Calculated properties

Nb3Co2Cu [P-3m1], +2% uniaxial strain along [11-20], other dimensions held
functional: r²SCAN
lowest zone-center optical phonon frequency (negative if imaginary): 107.6 1/cm